Simulation summary

According to LDA, Ti6O in P-31m has a density of states within about 0.2 eV of the Fermi level of 0.790 states/eV per atom.